DFT results

| Crystal | Case | Theory | Remark | Result |
|---|---|---|---|---|
| a-HfO2 with an OH site density of 6.7 sites/nm² | reaction Hf(NMe2)4 → HfC8H24N4(H)* (in which the surface's O-H bond parts, with what it took from the surface in brackets; Hf(NMe2)4 = tetrakis(dimethylamido)hafnium) at a full inhibitor layer of 1-octanethiol (bound by OctSH + OH* → C8H17S* + H2O; 4.2 per nm²), 1.19 nm² cell | rev-vdW-DF2//r²SCAN+rVV10 | not checked against measurements; from a constrained structure, not a true saddle; one patch of a glass that a learned potential made | transition-state energy (relative to the separated reactants) 3.56 eV; activation barrier (from the adsorbed state) 4.14 eV |
| bare W(110) | reaction [C2H3O2]* + WF6 → F* + [C2H3O2]WF5* at a full inhibitor layer of acetic acid (bound by AcOH → C2H3O2* + ½ H2; 7.4 per nm²), 1.48 nm² cell | rev-vdW-DF2//r²SCAN+rVV10 | not checked against measurements | reaction energy (from the separated reactants to the adsorbed products) 0.50 eV |
| bare Ru(0001) slab | reaction [C6H6N]* + Hf(MeCp)2Me2 → Me* + [C6H6N]Hf(MeCp)2Me* (Hf(MeCp)2Me2 = dimethylbis(methylcyclopentadienyl)hafnium) at a full inhibitor layer of aniline (bound by aniline → C6H6N* + ½ H2; 1.9 per nm²), 1.57 nm² cell | r²SCAN+rVV10 | an unconfirmed saddle | reacting Hf-N distance at the transition state 2.48 Å; reacting Hf-C distance at the transition state 2.50 Å; reacting C-Ru distance at the transition state 2.35 Å |
| bare TiN(100) | bis(ethylcyclopentadienyl)ruthenium adsorbed on a full inhibitor layer of diethyl disulfide (bound by Et2S2 → 2 C2H5S*; 2.8 per nm²), less one molecule per cell,, 1.78 nm² cell | rev-vdW-DF2//r²SCAN+rVV10 | not checked against measurements | molecular adsorption energy (negative if bound) -0.69 eV |
| a-SiO2 with an OH site density of 4.1 sites/nm² | reaction O-H* + Co(iPr-amd)2 → O-Co(iPr-amd)* + HiPr-amd (Co(iPr-amd)2 = bis(N,N'-diisopropylacetamidinato)cobalt) at a full inhibitor layer of (dimethylamino)trimethylsilane (bound by SiMe3(NMe2) + H* → SiC3H9* + C2H7N; 2.8 per nm²), 1.45 nm² cell, gas at 10 Pa | transition-state theory on optB88-vdW//r²SCAN+rVV10 | not checked against measurements; a higher saddle may lie on the way; from a constrained structure, not a true saddle; one patch of a glass that a learned potential made; the slab has a lower form; the true top may be higher; with estimated vibrations | log10 of the net rate per site in s⁻¹, ignoring competing reactions (150 °C) -25.1; log10 of the net rate per site in s⁻¹, ignoring competing reactions (250 °C) -21.7; log10 of the net rate per site in s⁻¹, ignoring competing reactions (350 °C) -19.2 |
| bare Cu(111) slab | reaction Ru(tmm)(CO)3 → Ru(CO)3* + tmm* (Ru(tmm)(CO)3 = tricarbonyl(trimethylenemethane)ruthenium) at a full inhibitor layer of p-toluidine (bound by toluidine → C7H8N* + ½ H2; 4.0 per nm²), less one molecule per cell,, 1.48 nm² cell | r²SCAN+rVV10 | not checked against measurements; the inhibitors move aside, over an unknown barrier | reaction energy (from the separated reactants to the adsorbed products) -0.39 eV |
| Cl-passivated Si(100)-2×1 with each dimer atom bonded to one Cl | (1-ethyl-1,4-cyclohexadiene)(ethylbenzene)ruthenium adsorbed, 1.18 nm² cell, gas at 10 Pa | transition-state theory on rev-vdW-DF2//r²SCAN+rVV10 | not checked against measurements; an electron probably moves on adsorption; crowded by its periodic images | log10 of the equilibrium fractional coverage by the intact molecule, ignoring reactions (250 °C) -8.4 |
| a-Al2O3 with an OH site density of 7.2 sites/nm² | reaction O-H* + MoF6 → O-MoF5* + HF at a full inhibitor layer of acetic acid (bound by AcOH + OH* → C2H3O2* + H2O; 5.4 per nm²), 1.11 nm² cell | optB88-vdW//r²SCAN+rVV10 | not checked against measurements; from a constrained structure, not a true saddle; its electronic state is in doubt; one patch of a glass that a learned potential made; the constraint may raise the top; the inhibitors move aside, over an unknown barrier; the reference layer relaxed to a lower form; the slab has a lower form; the true top may be higher | shift of the transition-state energy by the inhibitor (inhibited less uninhibited surface, each at its best site) 2.84 eV |
| amorphous Si3N4 surface with 4.3 NH2 nm⁻² and 4.3 NH nm⁻² | tris(acetylacetonato)iridium adsorbed, 2.33 nm² cell, gas at 10 Pa | transition-state theory on r²SCAN+rVV10 | not checked against measurements; one patch of a glass that a learned potential made; the slab has a lower form | log10 of the equilibrium fractional coverage by the intact molecule, ignoring reactions (250 °C) -5.9 |